DFT results

At the r2SCAN+rVV10 level, a surface Ni atom (bonded to 6 Al and 4 Ni, and to S of the adsorbate; 0.1 Å above the adsorbate-free surface's top heavy atom) beside intact adsorbed BuSH on bare NiAl(110) (coverage 1.08 per nm²) shows a Ni-Al bond length (min) of 2.51 Å, a maximum Ni–Al bond length of 2.54 Å, a shortest Ni–Ni bond of 2.91 Å, a longest Ni-Ni bond distance of 2.96 Å and a Ni–S(ads) bond length of 2.24 Å.